First-principles data

Compound, Case, Method, Remark, Result
a-HfO2 with a surface OH coverage of 6.7 per nm², "reaction O-H* + SiMe3(NEt2) → O-SiMe3* + HNEt2 (SiMe3(NEt2) = (diethylamino)trimethylsilane), 1.19 nm² supercell, gas pressure 10 Pa", transition-state theory on r2SCAN+rVV10, this method missed its lab check on sticking probabilities; one patch of a glass that a learned potential made; the saddle covers only part of the step, "log10 of net reaction events per site per second at 150 °C, disregarding competing reactions -2.3; log10 of net reaction events per site per second at 250 °C, disregarding competing reactions -2.6; log10 of net reaction events per site per second at 350 °C, disregarding competing reactions -2.9; log10 of net reaction events per site per second at 450 °C, disregarding competing reactions -3.0"
amorphous Si3N4 with 4.3 NH2 and 4.3 NH per nm², "reaction [CHO2]* + Mo(CO)6 → [CHO2]Mo(CO)5* + CO at a full inhibitor layer of HCOOH (bound by HCOOH + NH2* → CHO2* + NH3; 4.3 per nm²), less one molecule per cell,, 1.16 nm² cell, gas at 10 Pa", transition-state theory on ωB97M-V//r2SCAN+rVV10, not checked against measurements; its edge-sharing tetrahedra may be unusually reactive; one patch of a glass that a learned potential made; the slab has a lower form; with estimated vibrations, "log10 of net reaction events per site per second at 150 °C, disregarding competing reactions -6.7; log10 of net reaction events per site per second at 250 °C, disregarding competing reactions -5.3; log10 of net reaction events per site per second at 350 °C, disregarding competing reactions -4.3"
bare (100) face of TiN, "reaction Ru(tmm)(CO)3 → Ru(tmm)(CO)2* + CO* (Ru(tmm)(CO)3 = tricarbonyl(trimethylenemethane)ruthenium) at a full inhibitor layer of trimethoxy(propyl)silane (bound by Si(nPr)(OMe)3 → SiC5H13O2* + CH3O*; 1.7 per nm²), less one molecule per cell,, 1.78 nm² supercell, gas pressure 10 Pa", transition-state theory on r2SCAN+rVV10, "not checked against measurements; the product can fall back, so it assumes a further step that takes 1 s; with estimated vibrations", "log10 of net reaction events per site per second at 150 °C, disregarding competing reactions -6.9; log10 of net reaction events per site per second at 250 °C, disregarding competing reactions -5.2; log10 of net reaction events per site per second at 350 °C, disregarding competing reactions -5.5"
a-SiO2 with a surface OH coverage of 4.1 per nm², "reaction O-H* + Ru(tmm)(CO)3 → O-Ru(CO)3(tmm·H)* (Ru(tmm)(CO)3 = tricarbonyl(trimethylenemethane)ruthenium) at a full inhibitor layer of benzotriazole (bound by benzotriazole + OH* → C6H4N3* + H2O; 2.1 per nm²), 1.45 nm² supercell, gas pressure 10 Pa", transition-state theory on HSE06-D3(BJ)//r2SCAN+rVV10, "not checked against measurements; one patch of a glass that a learned potential made; the product can fall back, so it assumes a further step that takes 1 s; the slab has a lower form; with estimated vibrations", "log10 of net reaction events per site per second at 150 °C, disregarding competing reactions -10.1; log10 of net reaction events per site per second at 250 °C, disregarding competing reactions -9.2; log10 of net reaction events per site per second at 350 °C, disregarding competing reactions -10.0"
amorphous Al2O3 with 7.2 OH per nm², "reaction [C4H9O3P]H* + HfCl4 → [C4H9O3P]HfCl3* + HCl at a full inhibitor layer of butylphosphonic acid (bound by BuPO3H2 + OH* → PC4H10O3* + H2O; 5.4 per nm²), less one molecule per cell,, 1.11 nm² cell, gas at 10 Pa", transition-state theory on r2SCAN+rVV10, not checked against measurements; a chelated product may be lower; one patch of a glass that a learned potential made; the reference layer relaxed to a lower form; the slab has a lower form; with estimated vibrations, "log10 of net reaction events per site per second at 150 °C, disregarding competing reactions 2.0; log10 of net reaction events per site per second at 250 °C, disregarding competing reactions 1.5; log10 of net reaction events per site per second at 350 °C, disregarding competing reactions 1.2"
hydroxylated m-ZrO2(-111) surface (4.5 bridging OH/nm²), "reaction [C4H12NSi]* + Ru(EtCp)2 → EtCp* + [C4H12NSi]Ru(EtCp)* (Ru(EtCp)2 = bis(ethylcyclopentadienyl)ruthenium) at a full inhibitor layer of bis(dimethylamino)dimethylsilane (bound by SiMe2(NMe2)2 + H* → SiC4H12N* + C2H7N; 2.3 per nm²), 1.33 nm² supercell, gas pressure 10 Pa", transition-state theory on r2SCAN+rVV10, "not checked against measurements; from a constrained structure, not a true saddle; the final products' energy is unknown; the reference layer relaxed to a lower form; with estimated vibrations", "log10 of net reaction events per site per second at 150 °C, disregarding competing reactions -63.2; log10 of net reaction events per site per second at 250 °C, disregarding competing reactions -51.5; log10 of net reaction events per site per second at 350 °C, disregarding competing reactions -43.5"
amorphous MoO3 with 4.1 OH per nm² (a model of molybdenum's native oxide), "reaction Ru(tmm)(CO)3 → Ru(tmm)(CO)2* + CO (Ru(tmm)(CO)3 = tricarbonyl(trimethylenemethane)ruthenium) at a full inhibitor layer of acetic acid (bound by AcOH + OH* → C2H3O2* + H2O; 4.1 per nm²), less one molecule per cell,, 1.46 nm² cell, gas at 10 Pa", transition-state theory on optB88-vdW//r2SCAN+rVV10, "not checked against measurements; a structure isn't fully relaxed; from a constrained structure, not a true saddle; one patch of a glass that a learned potential made; the reference layer relaxed to a lower form; the separated products may be too high; with estimated vibrations", "log10 of net reaction events per site per second at 150 °C, disregarding competing reactions -12.4; log10 of net reaction events per site per second at 250 °C, disregarding competing reactions -10.1; log10 of net reaction events per site per second at 350 °C, disregarding competing reactions -8.5"
bare (110) face of tungsten, "reaction Hhfac → hfac* + H* (by O-H scission; Hhfac = hexafluoroacetylacetone (enol)), 1.13 nm² supercell, gas pressure 10 Pa", transition-state theory on optB88-vdW//r2SCAN+rVV10, r2SCAN+rVV10 missed its lab check on sticking probabilities, "log10 of net reaction events per site per second at 150 °C, disregarding competing reactions 3.9; log10 of net reaction events per site per second at 250 °C, disregarding competing reactions 4.2; log10 of net reaction events per site per second at 350 °C, disregarding competing reactions 4.2; log10 of net reaction events per site per second at 450 °C, disregarding competing reactions 4.1"
a-TiO2 with a surface OH coverage of 4.1 per nm², "reaction Hf(MeCp)2Me(OMe) → Hf(MeCp)2(OMe)* + Me* (Hf(MeCp)2Me(OMe) = methoxo(methyl)bis(methylcyclopentadienyl)hafnium), 1.46 nm² supercell, gas pressure 10 Pa", transition-state theory on rev-vdW-DF2//r2SCAN+rVV10, "this method missed its lab check on sticking probabilities; a lower path may exist; one patch of a glass that a learned potential made; the product can fall back, so it assumes a further step that takes 1 s; the saddle covers only part of the step; with estimated vibrations", "log10 of net reaction events per site per second at 150 °C, disregarding competing reactions -4.3; log10 of net reaction events per site per second at 250 °C, disregarding competing reactions -7.0; log10 of net reaction events per site per second at 350 °C, disregarding competing reactions -8.7; log10 of net reaction events per site per second at 450 °C, disregarding competing reactions -10.0"
bare (110) face of molybdenum, "reaction Mo(PhEt)2 → C16H19Mo* + H* (by C-H scission; Mo(PhEt)2 = bis(ethylbenzene)molybdenum) at a full inhibitor layer of pyridine (bound by pyridine → C5H4N* + ½ H2; 4.6 per nm²), 1.54 nm² supercell, gas pressure 10 Pa", transition-state theory on r2SCAN+rVV10, not checked against measurements; a structure isn't fully relaxed; assumes that the H is carried off; with estimated vibrations, "log10 of net reaction events per site per second at 150 °C, disregarding competing reactions -13.6; log10 of net reaction events per site per second at 250 °C, disregarding competing reactions -11.4; log10 of net reaction events per site per second at 350 °C, disregarding competing reactions -9.9"
a-Ta2O5 with a surface OH coverage of 4.7 per nm², "reaction C5H13O3Si* + H2 → C5H14O3Si + H* at a full inhibitor layer of trimethoxy(propyl)silane (bound by Si(nPr)(OMe)3 + H* → SiC5H13O2* + CH4O; 1.6 per nm²), 1.27 nm² supercell, gas pressure 10 Pa", transition-state theory on HSE06-D3(BJ)//r2SCAN+rVV10, r2SCAN+rVV10 missed its lab check on layers' densities and losses; one patch of a glass that a learned potential made; the loss may only thin the layer; the slab has a lower form; with estimated vibrations, "log10 of net reaction events per site per second at 150 °C, disregarding competing reactions -26.5; log10 of net reaction events per site per second at 250 °C, disregarding competing reactions -19.6; log10 of net reaction events per site per second at 350 °C, disregarding competing reactions -14.9; log10 of net reaction events per site per second at 450 °C, disregarding competing reactions -11.5"
bare (111) face of copper, "reaction Hf(NMe2)4 → C8H23HfN4* + H* (by C-H scission; Hf(NMe2)4 = tetrakis(dimethylamido)hafnium) at a full inhibitor layer of hexanethiol (bound by HexSH → C6H13S* + ½ H2; 6.1 per nm²), 1.48 nm² supercell, gas pressure 10 Pa", transition-state theory on optB88-vdW//r2SCAN+rVV10, "not checked against measurements; a surface atom is drawn up, over an unknown barrier; an inhibitor lifts off the surface, over an unknown barrier; from a constrained structure, not a true saddle; includes a rearrangement of the surface; the final products' energy is unknown; with estimated vibrations", "log10 of net reaction events per site per second at 150 °C, disregarding competing reactions -42.2; log10 of net reaction events per site per second at 250 °C, disregarding competing reactions -35.2; log10 of net reaction events per site per second at 350 °C, disregarding competing reactions -30.4"
bare (0001) face of ruthenium, "reaction [C6H5N]H* + HfCp(NMe2)3 → [C6H5N]Hf(C5H5)(NMe2)2* + HNMe2 (HfCp(NMe2)3 = (cyclopentadienyl)tris(dimethylamido)hafnium) at a full inhibitor layer of aniline (bound by aniline → C6H6N* + ½ H2; 1.9 per nm²), 1.57 nm² supercell, gas pressure 10 Pa", transition-state theory on optB88-vdW//r2SCAN+rVV10, not checked against measurements; with estimated vibrations, "log10 of net reaction events per site per second at 150 °C, disregarding competing reactions -0.9; log10 of net reaction events per site per second at 250 °C, disregarding competing reactions -2.1; log10 of net reaction events per site per second at 350 °C, disregarding competing reactions -2.8"
amorphous WO3 with 4.1 OH per nm² (a model of tungsten's native oxide), "reaction O-H* + MoO2Cl2 → O-MoO2Cl* + HCl at a full inhibitor layer of (dimethylamino)trimethylsilane (bound by SiMe3(NMe2) + H* → SiC3H9* + C2H7N; 2.7 per nm²), less one molecule per cell,, 1.46 nm² cell, gas at 10 Pa", transition-state theory on r2SCAN+rVV10, not checked against measurements; one patch of a glass that a learned potential made; with estimated vibrations, "log10 of net reaction events per site per second at 250 °C, disregarding competing reactions -6.4; log10 of net reaction events per site per second at 400 °C, disregarding competing reactions -5.2; log10 of net reaction events per site per second at 550 °C, disregarding competing reactions -4.4"
"OH-terminated wz-CoO(0001), 5.7 bridge-bonded OH per nm², a model for cobalt's native oxide", "reaction C6H6N* + H2 → aniline + H* at a full inhibitor layer of aniline (bound by aniline + OH* → C6H6N* + H2O; 3.6 per nm²), 1.40 nm² supercell, gas pressure 10 Pa", transition-state theory on HSE06-D3(BJ)//r2SCAN+rVV10, r2SCAN+rVV10 missed its lab check on layers' densities and losses; includes a rearrangement of the surface; the reference surface relaxed to a lower form; the surface rearranged as it relaxed, "log10 of net reaction events per site per second at 150 °C, disregarding competing reactions -5.6; log10 of net reaction events per site per second at 250 °C, disregarding competing reactions -3.1; log10 of net reaction events per site per second at 350 °C, disregarding competing reactions -1.5; log10 of net reaction events per site per second at 450 °C, disregarding competing reactions -0.7"